Calculated properties

| formula | symmetry | system | functional | remark | result |
|---|---|---|---|---|---|
| gas-phase reaction Hf(MeCp)2(CH3)2 + cyclo[NHSiH2NHSiH2] → Hf(NHSiH2NHSiH2CH3)(MeCp)2(CH3) | - | second reactant: a molecular model of a silazane ring of two Si; surface modeled: silicon nitride | PW6B95-D3(BJ)//ωB97X-D3(BJ) | not checked against measurements; a structure keeps a stray imaginary mode | enthalpic barrier at 298 K from infinitely separated reactants along the singlet reaction path 29.5 kJ mol⁻¹ |
| amorphous 3:1:1 indium-gallium-zinc oxide | - | O atom (bonded to 3 In and 1 Ga; 3.15 Å from the defect) at interstitial H (charge -1; as H on metal; nearest metals In at 1.7 Å, Ga at 2.4 Å, Ga at 2.9 Å, In at 2.9 Å and In at 3.2 Å) | HSE06 on r2SCAN geometries | such values missed their lab check; a learned potential made the glass; usually not the lowest form at this charge; the sign means little, as η is near 1 | oxygen-17 quadrupolar coupling C_Q -1.84 MHz |
| otherwise Cl-covered Ge(001)-2×1 | - | reaction SiCl4(g) → SiCl3* + Cl* (dissociative adsorption) at the two atoms of one dimer (bare Ge and bare Ge), 2.56 nm² cell | HSE06-D3(BJ)//r2SCAN+rVV10 with a ωB97M-V cluster correction | r2SCAN+rVV10 missed its lab check on barriers | barrier height referenced to the adsorbed state 1.07 eV; ΔE_TS with reactants at infinite separation as reference 0.32 eV; ΔE‡_rev 1.72 eV; energetic span of the reaction path (largest rise from any state to a later one) 1.07 eV |
| amorphous Ga-Zn oxide (Ga:Zn = 1:1) | - | O atom (bonded to 2 Ga and 1 Zn; 3.46 Å from the defect) at interstitial H (charge +1; as a hydroxyl; nearest metals Zn at 2.2 Å, Zn at 2.5 Å, Ga at 2.7 Å, Zn at 2.7 Å and Ga at 2.8 Å) | LAK on r2SCAN geometries | such values missed their lab check; a learned potential made the glass; includes a lasting rearrangement of the glass | oxygen-17 quadrupolar coupling C_Q 5.21 MHz |
| uncovered (110) surface of GeO2 with the rutile structure | - | ordered monolayer of the phosphonic acid C8H19O3P (R-PO(OH)2 → RPO3H* + H*, R = octyl, H* on a surface anion), 3-molecule cell, 4.2 molecules/nm² | r2SCAN+rVV10 on rev-vdW-DF2 geometries | not checked against measurements; sensitive to the slab's thickness; not every molecule is bonded to the surface; a proton has passed between the heads, so the equation gives their average form | monolayer formation energy per molecule from the uncoated substrate and the vapor (negative values favorable) -3.30 eV |
| Ta5N6 | P63/mcm | Ir migration by the interstitial mechanism | r²SCAN | not checked against measurements; the ideal crystal is unstable in this method; may be a little too low, as the path may rely on the cell's periodic images | migration barrier within the (001) plane 2.89 eV; upper-bound activation energy for migration in three dimensions 4.16 eV; solution energy at the highest saddle point, relative to bulk Ir 8.29 eV |
| Al2O3 on (001) germanium | - | Al atom (bonded to 5 O at 1.77 to 2.07 Å; 3.6 Å from the defect's centre; 4.4 Å into the amorphous Al2O3 from the interface) at an O vacancy (charge 0; 3.5 Å into the amorphous Al2O3 from the interface) in a stack | r2SCAN ΔSCF on HSE06 geometries | atoms' shifts narrowly missed their lab check; one small model of the interface; the frozen core made Al's shifts 12% off in test molecules | Al 2p chemical shift from the average binding energy in the bulk-like region of the amorphous Al2O3 in the absence of the defect -0.50 eV |
| O-vacancy defect near the interface between Si4O5N2 and Si(001) | - | 4.7 Å into the amorphous Si4O5N2 from interface 1, total charge 0, reaction: among the atoms of Si-Si + HF, a step that breaks F-H and forms Si-H and Si-F | HSE | one path at one site in one model; a more direct path may be much lower; not checked against measurements | apparent reaction barrier measured from the isolated neutral site and gaseous HF 0.44 eV |
| reaction Rh(acac)3* → Rh(CH3C(O)CC(CH3)O)(acac)2* + H* on Al/Rh-terminated RhAl(110) | - | acac: acetylacetonate | harmonic transition-state theory on RPBE//rev-vdW-DF2 | the barrier may be far too high, as the path may not begin at the reactant's lowest pose; the reactant is unbound in this method, so this means little | log10 of the rate constant of the forward reaction in s⁻¹ at 200 °C 1.4; log10 of the rate constant of the forward reaction in s⁻¹ at 300 °C 3.5; log10 of the rate constant of the forward reaction in s⁻¹ at 400 °C 5.0 |
| Si-H/NH-terminated β-Si3N4(0001) at 6.0 and 6.0 nm⁻² respectively | - | etch step (*N)2(*NH)SiH + HF(g) + HF(g) → (*N)2SiHF···*NH2 + HF(g) (HF adding across the Si-N back bond (to *NH), with a second HF as the proton's relay), simulation cell of 1.50 nm² | HSE06-D3(BJ)//r2SCAN+rVV10 | r2SCAN+rVV10 missed its lab check on barriers | E_act (adsorbed reactants → TS) 0.66 eV; saddle-point energy relative to the separated-reactant asymptote -0.29 eV; reverse barrier height measured from the adsorbed product state 0.12 eV; largest forward energy span between any two states of the reaction profile, including desorption 1.03 eV |
| the reaction Ru(EtCp)(dmpd)* → Ru(EtCp)* + dmpd* on Ru(10-15) precovered with 5.9 O per nm² | - | 1.69 nm² cell, dmpd: 2,4-dimethylpentadienyl | RPBE//rev-vdW-DF2 | the barrier may be far too high, as the path may not begin at the reactant's lowest pose; the layer rearranges into a higher form than its reference, and a lower one may exist; the search may have missed a lower arrangement of the layer | energy of the activated complex relative to the reactant in the gas phase 0.44 eV |
| heavily Pb-doped In2O3 (Ia-3) with 1.56% substitution on the In sublattice (4.8×10²⁰ cm⁻³) | - | periodic supercell, dopant charge state q = 0, site next to 6 O, undoped r2SCAN cell parameters, site point group 2, SOC not included | LAK on r2SCAN geometries | not checked against measurements; another form is close in energy, and other methods may prefer it | host-core-aligned shift of the valence band maximum (VBM) with doping -0.019 eV; VBM spectral weight 99 %; Pb contribution to the valence band maximum 0.0 %; conduction-band shift ΔE_c relative to the undoped crystal, aligned at the host cores -0.156 eV; fraction of spectral weight preserved at the conduction band edge 91 %; atom-projected weight of Pb at the conduction band edge E_C 6.9 % |
| orthorhombic silicon carbodiimide nitride | Aea2 | Ag incorporated on the C sublattice | r²SCAN | - | distance between Ag and its nearest neighbor N in the -3 charge state 2.07 Å; Ag dopant offset from the lattice site at q = -3 0.79 Å |
| cubic carbon | Fd-3m | Mg-O pair (Mg_C–O_C), charge 0, spin 1, about Cs symmetry, nucleus: Mg with 1 O at 1.73 Å and 10 C at 1.83 to 2.59 Å, part of the defect, 2.43 Å from the atom with the most spin | HSE | the ground state is unsure; the isotropic part lacks core polarization | isotropic hyperfine constant a(²⁵Mg) 5.12 MHz; b(²⁵Mg) = (A∥ − a)/2 -2.40 MHz |
| amorphous InGaZnO4 (cooled at 3 K/ps) | - | H atom (of a hydroxyl; nearest O at 1.021 and 1.56 Å; its O has Ga at 1.95 Å (which has 4 O), Zn at 2.05 Å (4 O), Zn at 2.11 Å (4 O)) at an O vacancy holding two H (charge +2; as one H on metal and a hydroxyl; the missing O was bonded to 2 In and 2 Zn; nearest metals In at 2.1 Å, In at 2.1 Å, Zn at 2.2 Å, Zn at 2.5 Å and Ga at 3.4 Å) | r²SCAN | such values missed their lab check, which had only other elements; a learned potential made the glass | ²H quadrupole coupling constant C_Q 0.147 MHz; quadrupolar asymmetry 0.06 |
| oxidation of the Si–Ge bond in SiGe (modeled as a SiH2(OH)-GeH3 cluster) by H2O2 together with F⁻ in aqueous solution | - | 3 extra explicit H2O, preassociated etchant at 1 mol/L, multistep oxidation | LC-ωPBE-D3(BJ)/SMD//B3LYP-D4 | this method missed its lab check; the change with temperature is unreliable; ωB97M-V's barriers for Ge and SiGe are far above those from measured etch rates | log10 of the reaction rate per bond in 1/s from the Eyring equation at 80 °C with the preassociated etchant complex at 1 M -2.1 |